Compound, System, Method, Remark, Average length of the stretching bonds [Å], "Interatomic force constant along the bond axis, from the Cartesian Hessian [eV/Å²]", Contribution of the assigned motion to the band [%]
amorphous SiO2 with 4.1 OH/nm², "band of the Si-O stretch of O bonded to Ru and Si (one mode per cell) at the reacting site before the step O-H* + O-Ru(C5H5)* → (O)2Ru* + CpH (earlier: RuCp2 binds at O-H and loses Cp as CpH), cell covering 1.5 square nanometres", r²SCAN+rVV10, "one small patch, and a learned potential made the glass", 1.577, 35.1, 71